Calculated properties

Q: What does PBE give for ScBaSb (space group I4/mmm, #139)?
A: The volume is 33.3 A^3/atom.

Task: estimate the HSE06, with the vacuum from r2SCAN+rVV10 result for a (100)-oriented surface of PCl5 (space group P4/n, #85).
Answer: IP (HSE06) 7.37 eV and HSE06 electron affinity of the most stable surface 4.05 eV

Task: estimate the r²SCAN result for PtPdGe (space group Pnma, #62).
Answer: volume 16.5 A^3/atom

Task: estimate the r²SCAN result for SmHo2Ni2 (space group C2/m) (remark: 4f moments left out).
Answer: largest atomic magnetic moment 0.04 μ_B, magnetisation μ0M 0.03 T, absolute spin polarisation at the Fermi level 11 % and magnetic energy difference ΔE = E_other − EFM (lowest-energy other order) 5 meV per magnetic atom